Task: estimate the HSE06+SOC result for an Al0.5625In0.4375As/AlAs heterostructure on Al0.5625In0.4375As(001).
Answer: conduction band offset of AlAs with respect to Al0.5625In0.4375As -0.00444 eV, valence band offset of Al0.5625In0.4375As with respect to AlAs 0.110 eV, calculated band gap Eg of Al0.5625In0.4375As 1.59 eV and calculated band gap Eg of AlAs 1.69 eV

Q: What does r2SCAN+rVV10 give for R-3m Y₂C(0001) on P6₃mc InN(0001)A?
A: The shortest interfacial contact distance is 2.16 Å and the interfacial dipole is -1.08 eV.

Task: estimate the HSE06+SOC result for AlSb/Hg0.0625Zn0.9375Te on AlSb(110).
Answer: valence band offset of AlSb with respect to Hg₀.₀₆₂₅Zn₀.₉₃₇₅Te 0.322 eV, calculated band gap Eg of AlSb 1.54 eV and calculated band gap Eg of Hg₀.₀₆₂₅Zn₀.₉₃₇₅Te 1.68 eV

Q: What does HSE06+SOC give for a MgTe/Mg₀.₂₅Cd₀.₇₅Te heterostructure on CdTe(110)?
A: The conduction band offset of Mg0.25Cd0.75Te with respect to MgTe is -0.744 eV, the valence band offset of MgTe with respect to Mg0.25Cd0.75Te is -0.512 eV, the calculated band gap Eg of MgTe is 2.89 eV and the calculated band gap Eg of Mg0.25Cd0.75Te is 1.64 eV.

Q: What does r²SCAN give for pyrite-type SiN₂?
A: The misfit strain for the best symmetry-preserving match to Si(111) is 6.2 %, the smallest commensurate supercell area on Si(111) with at most 2% strain is 244 Å², the lattice mismatch strain with Si(111) for the best simple match that retains symmetry is 6.2 % and the in-plane strain for the best simple epitaxial match to the silicon (111) substrate is 6.2 %.

Task: estimate the r2SCAN+rVV10 result for the 1L-ZrSe₂/IrO₂(110) interface.
Answer: work of adhesion W_adh for rigid separation 0.412 J/m², height of the monolayer above the substrate surface 2.21 Å, contact work function 5.98 eV and sheet-induced vacuum level shift -0.378 eV

Q: What does r2SCAN+rVV10 with HSE06 band edges give for a Fm-3m Au(111)/P6₃/mmc MoTe₂(0001) Schottky contact (remark: this method failed a lab check: a barrier's change between two metals on one substrate)?
A: The Ec − EF at the interface is 0.447 eV and the EF − Ev at the interface is 0.761 eV.

Q: What does r2SCAN+rVV10 give for I4/mmm WSi2(110) on P63mc GaN(11-20), fit 2?
A: The shortest interfacial contact distance is 1.82 Å and the interfacial dipole is -0.118 eV.

Task: estimate the r2SCAN with hybrid band edges result for amorphous Zr₀.₂Ti₀.₈O₂/GaN (remark: a learned potential made the glass).
Answer: valence band offset of GaN with respect to Zr0.2Ti0.8O2 0.863 eV

Task: estimate the r2SCAN+rVV10 result for P-3m1 BaMg₂As₂(0001) on P2₁ Te₂O₅(001), lattice match 3.
Answer: work of separation (WoS) 0.807 J/m², shortest interfacial contact distance 1.94 Å and interfacial dipole -0.837 eV

Q: What does r2SCAN+rVV10 with HSE06 band edges give for Pd(001) on KCl(110) (rock salt structure)?
A: The Ec − EF at the interface is 2.78 eV.

Task: estimate the r2SCAN with HSE06 band edges result for Ca on BAs(110) (remark: this method failed a lab check: a barrier's change between two contacts on one III–V crystal; this method failed a lab check: a barrier's change between two nitrides or other such compounds on Si or Ge).
Answer: Ec − EF at the interface 1.28 eV and EF − Ev at the interface 0.484 eV

Q: What does r2SCAN+rVV10 with HSE06 band edges give for P-3m1 SnSe₂(0001) on Cmcm Ta₃N₅(001)?
A: The valence band offset of SnSe₂ with respect to Ta₃N₅ is -0.654 eV and the conduction band offset of SnSe₂ with respect to Ta₃N₅ is -1.62 eV.

Q: What does HSE06+SOC give for a GaP₀.₆₂₅As₀.₃₇₅/GaP heterostructure on GaP(001)?
A: The conduction band offset of GaP with respect to GaP0.625As0.375 is 0.0155 eV, the valence band offset of GaP0.625As0.375 with respect to GaP is 0.313 eV, the calculated band gap Eg of GaP0.625As0.375 is 1.89 eV and the calculated band gap Eg of GaP is 2.22 eV.

Task: estimate the HSE06+SOC result for a ZnO/Zn₀.₉₃₇₅Cd₀.₀₆₂₅O heterostructure on ZnO(10−10) (remark: this method failed a lab check: barrier for holes).
Answer: valence band offset of ZnO with respect to Zn0.9375Cd0.0625O -0.0336 eV

Task: estimate the r2SCAN+rVV10 with HSE06 band edges result for I4₁/amd BaCu₂O₂(001) on Fd-3m Si(100), lattice match 2.
Answer: valence band offset of BaCu₂O₂ with respect to Si -1.08 eV and conduction band offset of BaCu₂O₂ with respect to Si 0.386 eV

Q: What does r2SCAN+rVV10 with HSE06 band edges give for F-43m ZnTe(110) on Pnma SnSe(100)?
A: The valence band offset of ZnTe with respect to SnSe is -0.611 eV and the conduction band offset of ZnTe with respect to SnSe is 0.441 eV.

Q: What does r2SCAN+rVV10 with HSE06 band edges give for P6₃/mmc Na₃As(0001) on P-3m1 BaMg₂As₂(0001)?
A: The valence band offset of Na₃As with respect to BaMg₂As₂ is -0.299 eV and the conduction band offset of Na₃As with respect to BaMg₂As₂ is -1.16 eV.

Q: What does r2SCAN+rVV10 give for P6/mmm NdGa₂(0001) on P4₂/n Ag₄SiO₄(101)?
A: The shortest interfacial contact distance is 2.31 Å and the interfacial dipole is -1.06 eV.

Q: What does r2SCAN+rVV10 give for Fm-3m Ag(110) on P-4m2 AlGaAs₂(100) [zincblende (110)], lattice match 4 (remark: this method failed a lab check: work of separation)?
A: The work of separation (WoS) is 1.23 J/m².

Task: estimate the r2SCAN+rVV10 result for P6₃/mmc Re(10-11) on P3₁21 GeO₂(10-10), lattice match 4.
Answer: shortest interfacial contact distance 2.08 Å

Q: What does r2SCAN+rVV10 give for P6₂22 NbGe₂(10-10) on Fm-3m Rh(100)?
A: The work of separation (WoS) is 4.21 J/m², the shortest interfacial contact distance is 2.34 Å and the CPD is -0.433 eV.

Q: What does r2SCAN+rVV10 give for P4₂/mnm MgH₂(100) on R-3 ZnSnF₆(11-20)?
A: The work of separation (WoS) is 1.58 J/m², the shortest interfacial contact distance is 1.63 Å and the interfacial dipole is -1.28 eV.

Task: estimate the r2SCAN+rVV10 with HSE06 band edges result for Pca2₁ PtGeSe(010) on C2/m Ga₂O₃(100).
Answer: valence band offset of PtGeSe with respect to Ga₂O₃ 1.83 eV and conduction band offset of PtGeSe with respect to Ga₂O₃ -1.44 eV

Q: What does r2SCAN+rVV10 give for Fd-3m Fe₃O₄(100) on F-43m InP(100), lattice match 2 (remark: this method failed a lab check: work of separation)?
A: The work of separation (WoS) is 1.37 J/m².

Task: estimate the r2SCAN+rVV10 result for Im-3m Na(111) on Pmmn Ag₃Sn(100).
Answer: work of separation (WoS) 1.02 J/m², shortest interfacial contact distance 2.93 Å and CPD -1.87 eV

Q: What does r²SCAN give for FeB₂ (Pnma, #62)?
A: The bulk modulus K is 327 GPa.

Q: What does r²SCAN give for an amorphous SiO₂–HfO₂ dielectric stack incorporating a layer of Ba–Rb–O with cation fractions of 75% Ba and 25% Rb (remark: a learned potential made the glass)?
A: The ΔVT is -1.42 V, the thickness gain is 3.08 Å and the energy per cation relative to the crystalline oxide is -1.54 eV.

Task: estimate the HSE06+SOC result for a Ga₀.₇₅Al₀.₂₅Sb/GaSb₀.₈₇₅As₀.₁₂₅ heterostructure on InAs(001).
Answer: conduction band offset of GaSb0.875As0.125 with respect to Ga0.75Al0.25Sb -0.341 eV, valence band offset of Ga0.75Al0.25Sb with respect to GaSb0.875As0.125 -0.0704 eV, calculated band gap Eg of Ga0.75Al0.25Sb 0.898 eV and calculated band gap Eg of GaSb0.875As0.125 0.487 eV

Q: What does r2SCAN+rVV10 with HSE06 band edges give for P-4m2 AlInP₂(100) [zincblende (110)] on I-42d AgGaTe₂(101)?
A: The valence band offset of AlInP₂ with respect to AgGaTe₂ is -0.629 eV and the conduction band offset of AlInP₂ with respect to AgGaTe₂ is 0.499 eV.

Q: What does HSE06+SOC give for a MgS/In₀.₆₈₇₅Ga₀.₃₁₂₅As₀.₁₈₇₅P₀.₈₁₂₅ heterostructure on GaAs(110)?
A: The valence band offset of MgS with respect to In₀.₆₈₇₅Ga₀.₃₁₂₅As₀.₁₈₇₅P₀.₈₁₂₅ is -2.40 eV, the calculated band gap Eg of MgS is 4.53 eV and the calculated band gap Eg of In₀.₆₈₇₅Ga₀.₃₁₂₅As₀.₁₈₇₅P₀.₈₁₂₅ is 1.46 eV.

Q: What does r2SCAN+rVV10 give for F-43m YPtSb(110) on F-43m InP(110)?
A: The work of separation (WoS) is 1.28 J/m², the shortest interfacial contact distance is 2.45 Å and the interfacial dipole is -0.716 eV.